{"formula": "B1 Ge2 Ta1", "sg": "P3m1", "case": "substitutional P impurity at the Ge site (PGe) (7-fold site), 1 in 18", "xc": "GGA-PBEsol", "substitution energy [eV]": -0.15}
{"formula": "ordered Ge1.5Si1.5N4", "sg": "P-6", "case": "substitutional Bi impurity at the Ge site (BiGe), 1 in 6", "xc": "AM05", "remark": "doubtful: it includes the strain energy of another functional's geometry", "substitution energy [eV]": 5.17}
{"formula": "B1 Cu1 S2", "sg": "I-42d", "case": "substitutional Ge impurity at the B site (GeB), 1 in 8", "xc": "GGA-PBEsol", "substitution energy [eV]": 1.83}
{"formula": "Pt1 Se1 Te1", "sg": "P3m1", "case": "substitutional Br impurity at the Se site (BrSe), 1 in 9", "xc": "PBE+D3(BJ)", "substitution energy [eV]": 0.35}
{"formula": "rock-salt TiN", "sg": "Fm-3m", "case": "C substituting for N, 1 in 16", "xc": "MACE-MPA-0 (machine-learned potential)", "substitution energy [eV]": 1.39}
{"formula": "W2Mo2S7Se", "sg": "Cm", "case": "V substituting for W (site 2 of 2), 1 in 4", "xc": "PBE+D3(BJ)", "substitution energy [eV]": -0.16}
{"formula": "ordered Sn0.125Si0.375Ge0.5", "sg": "P-43m", "case": "substitutional Ga impurity at the Sn site (GaSn), 1 in 4", "xc": "vdW-DF-cx", "remark": "doubtful: it includes the strain energy of another functional's geometry", "substitution energy [eV]": -0.23}
{"formula": "6H-silicon carbide", "sg": "P63mc", "case": "substitutional Al impurity at the Si site (AlSi) (site 1 of 3), 1 in 24", "xc": "PET-OMat-S (machine-learned potential)", "substitution energy [eV]": 1.40}